Q: What does DFT-PBEsol give for rock salt GaN with Be on 16.7% of the cation sites and Ti on 16.7% of the cation sites (stress-free, one quasi-random Ga32Be8Ti8N48 cell) (remark: the same calculation in r2SCAN+rVV10 missed its lab check)?
A: The ΔE vs. wurtzite (B4) is 581.0 meV per formula unit.

Q: What does DFT-r2SCAN give for Nb segregant at the Σ3 (111)[1-10] STGB in bcc Mo (Mo substitutional site, 2.9 Å off the boundary plane, 1 solute/0.69 nm²) (remark: this method missed its lab check)?
A: The E_seg relative to a substitutional site in bulk Mo (negative if bound) is 0.09 eV.

Task: estimate the r2SCAN molecular dynamics result for the recoil ejection of NH4 from the surface of aminated monoclinic HfO2(001), with 3.8 bridging NH2 and 3.8 bridging OH per nm², then modified (added HCl: 5.7 per nm²) (kick along the outward normal to the group NH4 as a whole, which has no covalent bonds to the surface and whose N lies 0.54 Å below the highest atom, 1.06 nm² cell at 0 K, one trajectory after a recoil of 1.122 eV, the departing fragment being the kicked atoms with any ligands that hung on them, less any that have broken away) (remark: may be off, as the trajectory didn't conserve energy well).
Answer: perpendicular kinetic energy of the ejecting fragment, t = 14.8 fs 1.00 eV, perpendicular kinetic energy of the ejecting fragment, t = 31.3 fs 0.77 eV, perpendicular kinetic energy of the ejecting fragment, t = 50.8 fs 0.52 eV, perpendicular kinetic energy of the ejecting fragment, t = 74.8 fs 0.29 eV, perpendicular kinetic energy of the ejecting fragment, t = 104.8 fs 0.27 eV and perpendicular kinetic energy of the ejecting fragment, t = 136.3 fs 0.19 eV

Task: estimate the DFT-r2SCAN result for Si on the La site adjacent to the H interstitial in A-type La2O3 (charge +2, C1 but nearly Cs symmetry, local vibrational mode: the 6th highest of 7) (remark: its lab check passed, but had no case like this; may depend on the cell's size and k-points).
Answer: harmonic frequency ω 789 1/cm and ω_harm (defect ²⁸Si → ³⁰Si) 782 1/cm

Q: What does DFT-r2SCAN give for Cl replacing Al at the coincidence interface of IrAl(110) with O-terminated α-quartz SiO2(0001) (solute coverage 1 atom per 1.27 nm², 10:6 coincidence cell, 0° rotation, SiO2 strained 1.4% and -0.6%) (remark: not checked against measurements; an idealized interface, with no sites tried inside the SiO2; the partner has distorted; the host has moments that may be an artifact; the solute relaxes over 1 Å off that site)?
A: The minimum segregation energy over all sites, relative to a substitutional site in bulk IrAl (negative if bound) is -3.90 eV.

Task: estimate the PBEsol at r2SCAN's lattice result for As on the N site adjacent to F on the N site in hexagonal GaN (defect charge +2, Cs point symmetry).
Answer: average distance between the defect F and its 3 neighbouring Ga atoms in a supercell of 72 lattice sites sampled at a single k-point 2.186 Å

Q: What does transition-state theory on RPBE with r2SCAN+rVV10's prefactor give for a single Rh atom adsorbed at the B step edge (triangular microfacet) of Ir(111) (remark: the same calculation in r2SCAN+rVV10 missed its lab check on barriers)?
A: The k_terrace per path for hopping (T = 25 °C) is 2.6e+08 s⁻¹, the k_terrace per path for hopping (T = 100 °C) is 1.6e+09 s⁻¹, the k_terrace per path for hopping (T = 250 °C) is 1.3e+10 s⁻¹ and the k_terrace per path for hopping (T = 400 °C) is 3.9e+10 s⁻¹.

Q: What does DFT-r2SCAN give for a Zn atom (bonded to 4 O; 3.42 Å from the defect) at an O vacancy (charge +2; the missing O was bonded to 1 Ga and 3 Zn; nearest metals Zn at 2.2 Å, Zn at 2.3 Å, Zn at 2.3 Å, Ga at 2.7 Å and Zn at 3.2 Å) in In-Ga-Zn oxide (amorphous, 1:1:2 metal atomic ratio) (remark: not checked against measurements; a learned potential made the glass; without the cell's charged background, about 0.2 eV higher per unit of positive charge; with the core hole its sign may differ)?
A: The Zn 1s XPS binding energy shift (initial-state approximation) referenced to the mean of all Zn sites in the defect-free film is 0.00 eV and the initial-state Zn 1s core-level shift (CLS) from the same atom's binding energy in the pristine structure is 0.12 eV.